DFT results

RPBE on r2SCAN+rVV10 geometries predicts that the short-circuited W(110)/Pca2_1-Hf0.5Zr0.5O2(001)/W(110) heterostructure (film 8 cation planes thick, ordered alloy, bcc W coherently strained to the film, abrupt single-domain model, polarization relative to cubic fluorite, Nb for every outermost cation and 1/2 O added per outermost cation at the top interface, polarized away from the top interface) (remark: not checked against measurements) has an out-of-plane electric field in the film (negative if it opposes the polarization) of 1.6 MV/cm.